crystal	symmetry	functional	remark	result
NbCoSi	R-3m	optB86b-vdW	doubtful: it includes the strain energy of another functional's geometry	formation energy per atom -0.18 eV per atom
BaHTeI	P63mc	HSE06	-	conduction-band effective mass 0.67 m₀